DFT results

Formula, Space group, Case, Method, Remark, Substitution energy [eV]
NbVGe2Sb2, P4mm, "Sc-on-Nb substitution, 1 out of 4", HSE06, doubtful: it includes the strain energy of another functional's geometry, -0.11
Zr5InPb3, P6_3/mcm, "Zn-on-In substitution, 1 out of 4", optPBE-vdW, doubtful: it includes the strain energy of another functional's geometry, -0.39
FeSi2, P4/mmm, "Ga substituting for Si, 1 in 16", HSE06, -, -0.17
pyrite iridium dioxide, -, "P-on-O substitution, 1 out of 16", SevenNet-l3i5 (machine-learned potential), -, 1.94
HfPdCu, P4/nmm, "Ni-on-Pd substitution, 1 out of 8", HSE06, -, 0.90
Mg4ScRh5, P4/mmm, "Ca-on-Mg substitution (next to 5 Mg, 8 Rh and 1 Sc), 1 out of 16", r²SCAN, -, 0.77
CuIn4AlSe8, P-42m, "Sb-on-Se substitution (next to 1 Cu and 2 In), 1 out of 16", HSE06, doubtful: it includes the strain energy of another functional's geometry, 1.73
TaPtSSe3, P3m1, "As-on-Se substitution (site 3 of 3), 1 out of 12", MACE-MPA-0 (machine-learned potential), doubtful: it includes the strain energy of another functional's geometry, 0.40
Hf3Si, Pm-3n, "Zr substituting for Hf, 1 in 24", BEEF-vdW, doubtful: it includes the strain energy of another functional's geometry, -0.16
ZrTi4Co, P4/mmm, "Hf-on-Zr substitution, 1 out of 4", r²SCAN, doubtful, 0.07
Sc3ZrGe2C2, P3m1, "Ti-on-Zr substitution, 1 out of 4", SevenNet-l3i5 (machine-learned potential), -, 0.10
BiAs3S6, P21/m, "Sb substituting for S (site 1 of 6), 1 in 24", r2SCAN+D3(BJ), doubtful, 0.88
Hg2Zn4S3Se3, P1, "Bi-on-S substitution (site 2 of 3), 1 out of 6", r²SCAN, -, 2.63
MoO3-II, P21/m, "In substituting for Mo, 1 in 8", SOGGA11, doubtful: it includes the strain energy of another functional's geometry, 8.49
Mg2Cd3S4Te, I-4m2, "Ga-on-Cd substitution (next to 4 S), 1 out of 15", r²SCAN, -, 1.35
Mg3Au2Zn4, C2/m, "Cd-on-Zn substitution (next to 2 Au, 6 Mg and 2 Zn), 1 out of 16", vdW-DF3-opt1, doubtful: it includes the strain energy of another functional's geometry, 0.14
L21 ZrAu2In, -, "Cu-on-Au substitution, 1 out of 16", r2SCAN+D3(BJ)-ATM, -, 0.67
Y3Ir2Pd, C2/m, "Cd-on-Pd substitution, 1 out of 4", SevenNet-l3i5 (machine-learned potential), -, 1.24
Ga2PAs, P1, "Ge-on-Ga substitution (site 3 of 4), +2% biaxial strain in the (010) plane (cubic {110}), 1 in 16 substituted", HSE06, doubtful: it includes the strain energy of another functional's geometry, 2.03
In6Ga2PtO8, Fm-3m, "Hg-on-In substitution, 1 out of 12", r²SCAN, -, 3.11
In2Ga4As5Sb, C2, "Te substituting for As (site 1 of 3), 1 in 10", HSE06, doubtful: it includes the strain energy of another functional's geometry, 0.88
CaCoGa4, P2_1/m, "Ni-on-Co substitution, 1 out of 4", r²SCAN, -, -0.74
Ti2ZnSn, I4/mmm, "Ta-on-Ti substitution, 1 out of 18", PET-OMat-S (machine-learned potential), -, 0.71
ferrosoferric oxide, Amm2, "Ni-on-Fe substitution (site 1 of 2), 1 out of 18", r2SCAN+rVV10, doubtful: it includes the strain energy of another functional's geometry, 0.64